DFT results

Calculations on a S atom occupying an O lattice site (S_O) (next to 1 Ge and 2 Zr) in Zr2TiGeO8 (Cmmm) (1 in every 32 substituted) with HSE06 yield a substitution energy of 4.74 eV.

With HSE06, we obtain for a Ga atom occupying a Cd lattice site (Ga_Cd) in chalcopyrite CdGeAs2 (1 in every 8 substituted) a substitution energy of 0.55 eV.

Calculations on a Fe atom occupying an In lattice site (Fe_In) (next to 4 As) in In6As5Sb (C2) (1 in every 24 substituted) with r2SCAN (remark: doubtful: it includes the strain energy of another functional's geometry) yield a substitution energy of 1.55 eV.

With PBEsol, we obtain for Cl substituting for O (site 1 of 7) in Y3TaO7 (P-1) (1 in 28) a substitution energy of 3.53 eV.